WMoAl10 in P312; PET-OMat-S (machine-learned potential); volume 15.4 Å³ per atom